formula	space group	theory	remark	average electron speed at the Fermi level [10⁵ m/s]
InCuSn2	P4/mmm, #123	r2SCAN+rVV10	doubtful	10.71